| formula | symmetry | system | method | remark | result |
|---|---|---|---|---|---|
| Cu2SiO4 | No. 141 | uniaxial [001] strain of +1.5% | DFT (PBEsol) | doubtful | density of states within about 0.4 eV of the Fermi level 0.275 states/eV per atom; uniaxial stress, positive in tension 0.155 GPa |
| TaMo3S5Se3 | No. 6 | uniaxial [001] strain of +0.75% | GFN1-xTB (tight binding) | - | density of states within about 0.4 eV of the Fermi level 0.286 states/eV per atom; energy relative to the unstrained cell 0.261 meV/atom; uniaxial stress, positive in tension 0.639 GPa |
| AlV2O4 | No. 227 | initial structure: Imma | DFT (PBEsol) | not the ground state | density of states within about 0.4 eV of the Fermi level 0.613 states/eV per atom; spin polarisation near the Fermi level 3.50 %; largest spin moment on one atom 0.399 μB |
| MoSi7C8 | No. 160 | at 6 GPa | DFT (PBE) | - | density of states within about 0.4 eV of the Fermi level 0.143 states/eV per atom |
| CoTe (cobalt monotelluride) | No. 194 | - | rVV10 | - | density of states within about 0.4 eV of the Fermi level 0.857 states/eV per atom |
| HfMoN2 | No. 174 | - | DFT (PBE) | - | density of states within about 0.4 eV of the Fermi level 0.192 states/eV per atom |
| MoAs2 (molybdenum diarsenide) | No. 205 | - | DFT (PBEsol) | - | density of states within about 0.4 eV of the Fermi level 0.859 states/eV per atom; spin polarisation near the Fermi level 26.14 %; largest spin moment on one atom 1.675 μB; energy relative to the C2/m structure 696.2 meV/atom |
| Pt2Bi3Sb | P21 | - | DFT (PBE) | - | density of states within about 0.4 eV of the Fermi level 0.324 states/eV per atom |
| SrMn2As2 | P-3m1 | no spin | WC | - | density of states within about 0.4 eV of the Fermi level 1.138 states/eV per atom |
| Hf5TiN6 | No. 123 | uniaxial [100] strain of +1% | DFT (PBEsol) | - | density of states within about 0.4 eV of the Fermi level 0.334 states/eV per atom; energy relative to the unstrained cell 1.246 meV/atom; uniaxial stress, positive in tension 3.697 GPa |
| La2PbSnS6 | No. 14 | uniaxial [100] strain of -1.2% | RPBE | - | density of states within about 0.4 eV of the Fermi level 0.204 states/eV per atom |
| Hf4AlN3 | No. 194 | - | DFT (PBE) | - | density of states within about 0.4 eV of the Fermi level 0.225 states/eV per atom |
| Nb3WS8 | No. 44 | - | PBE+D3(BJ) | doubtful | density of states within about 0.4 eV of the Fermi level 0.552 states/eV per atom |
| TiMoGe4 | No. 13 | lattice parameters set to TiMoSi4 values | r2SCAN+rVV10 | - | density of states within about 0.4 eV of the Fermi level 0.396 states/eV per atom |
| Cu2TeSe | P3m1 | - | DFT (r2SCAN) | - | density of states within about 0.4 eV of the Fermi level 0.330 states/eV per atom |
| Pt2Ge | No. 62 | lattice parameters set to Co2Ge values | DFT (PBE) | - | density of states within about 0.4 eV of the Fermi level 0.314 states/eV per atom |
| WAl12 | Im-3 | - | DFT (PBEsol) | - | density of states within about 0.4 eV of the Fermi level 0.317 states/eV per atom |
| PbSi5C5Sn | No. 156 | biaxially strained by +1.6% in the (0001) plane, cell otherwise fixed | rev-vdW-DF2 | - | density of states within about 0.4 eV of the Fermi level 0.138 states/eV per atom; energy relative to the unstrained cell 9.116 meV/atom; mean in-plane stress, positive in tension 6.515 GPa |
| MnFeNi6 | No. 123 | - | DFT (r2SCAN) | - | density of states within about 0.4 eV of the Fermi level 0.546 states/eV per atom; spin polarisation near the Fermi level -47.95 %; largest spin moment on one atom 3.652 μB |
| MnFeNi2 | No. 47 | lattice parameters set to MnFePt2 values | DFT (PBEsol) | - | density of states within about 0.4 eV of the Fermi level 0.944 states/eV per atom; largest spin moment on one atom 3.585 μB |
| β-tin germanium | No. 141 | - | GFN1-xTB (tight binding) | - | density of states within about 0.4 eV of the Fermi level 0.408 states/eV per atom; energy relative to the diamond structure 459.8 meV/atom |
| TiNbSi4 | P21/m | - | DFT (PBEsol) | - | density of states within about 0.4 eV of the Fermi level 0.423 states/eV per atom |
| NaMnVF6 | No. 102 | +0.5% equibiaxial strain in (001) | DFT (LDA) | - | density of states within about 0.4 eV of the Fermi level 0.459 states/eV per atom; spin polarisation near the Fermi level 100 %; largest spin moment on one atom 4.106 μB |
| Rh2P | Pnma | on the lattice of Co2P | DFT (PBEsol) | - | density of states within about 0.4 eV of the Fermi level 0.440 states/eV per atom |
| ordered Fe2As0.5P0.5 | No. 99 | biaxially strained by +2.4% in the (001) plane, cell otherwise fixed | revPBE | - | density of states within about 0.4 eV of the Fermi level 0.972 states/eV per atom; largest spin moment on one atom 2.243 μB |
| TaAsBr | No. 164 | lattice parameters set to TaPBr values | DFT (PBE) | - | density of states within about 0.4 eV of the Fermi level 0.450 states/eV per atom |
| NbW3Se8 | No. 44 | - | DFT (r2SCAN) | doubtful | density of states within about 0.4 eV of the Fermi level 0.248 states/eV per atom |
| As4SeS | P3m1 | - | rev-vdW-DF2 | - | density of states within about 0.4 eV of the Fermi level 0.387 states/eV per atom |
| PbZn2 | P63/mmc | - | optB86b-vdW | doubtful | density of states within about 0.4 eV of the Fermi level 0.331 states/eV per atom |
| Fe4Co3Pd | No. 229 | - | DFT (PBEsol) | - | density of states within about 0.4 eV of the Fermi level 0.936 states/eV per atom; spin polarisation near the Fermi level -64.95 %; largest spin moment on one atom 2.832 μB |
| PdNiSi2 | No. 25 | uniaxial [001] strain of -0.75% | DFT (PBEsol) | - | density of states within about 0.4 eV of the Fermi level 0.277 states/eV per atom; energy relative to the unstrained cell 0.593 meV/atom; uniaxial stress, positive in tension -1.995 GPa |
| CrWN2 | No. 194 | - | DFT (PBE) | doubtful | density of states within about 0.4 eV of the Fermi level 0.633 states/eV per atom |